| crystal | symmetry | functional | mean distance d_avg of the 3 nearest atoms from the Se site [Å] |
|---|---|---|---|
| AuCuNi2Se8 | C2/m | r2SCAN+rVV10 | 2.430 |
| PdNbTaSe6 | Cm | r2SCAN+rVV10 | 2.595 |
| NbMo2VSe8 | P2/m | DFT-r2SCAN | 2.524 |
| TiZrSe4 | C2/m | DFT-r2SCAN | 2.617 |